DFT results

[transition-state theory with Eckart tunneling on PBE0-D3(BJ)//ωB97X-D3(BJ)] gas-phase abstraction Mo(N(CH3)2)4 + OH → Mo(CH3NCH2)(N(CH3)2)3 + H2O (remark: not checked against measurements; in ωB97M-V at 300 °C it's limited by collisions, so only an upper bound; spin-contaminated; part of the path wasn't followed, so the barrier may be higher; overstated, as the saddle lies below the reactants): log10 of the high-pressure-limit rate constant (cm³ molecule⁻¹ s⁻¹) at 100 °C = -9.3, log10 of the high-pressure-limit rate constant (cm³ molecule⁻¹ s⁻¹) at 200 °C = -9.2, log10 of the high-pressure-limit rate constant (cm³ molecule⁻¹ s⁻¹) at 300 °C = -9.2, log10 of the high-pressure-limit rate constant (cm³ molecule⁻¹ s⁻¹) at 400 °C = -9.1
[transition-state theory with Eckart tunneling on PW6B95-D3(BJ)//ωB97X-D3(BJ)] homogeneous gas reaction SiHCl3 + CH3 → SiHCl2 + CH3Cl (abstraction route): log10 of the high-pressure-limit rate constant (cm³ molecule⁻¹ s⁻¹) at 100 °C = -29.1, log10 of the high-pressure-limit rate constant (cm³ molecule⁻¹ s⁻¹) at 200 °C = -25.6, log10 of the high-pressure-limit rate constant (cm³ molecule⁻¹ s⁻¹) at 300 °C = -23.2, log10 of the high-pressure-limit rate constant (cm³ molecule⁻¹ s⁻¹) at 400 °C = -21.6